Calculated properties

monoclinic BaBiO3 (C2/m), at 3 GPa
functional: HSE06 hybrid DFT
longest distance from Bi to its first shell of neighbours: 2.292 Å
change in volume: -2.347 %

SrBiO3 (P21/c), -1.5% biaxial strain in the (010) plane
functional: r2SCAN meta-GGA
longest distance from Bi to its first shell of neighbours: 2.332 Å
strain normal to the (010) plane: 1.282 %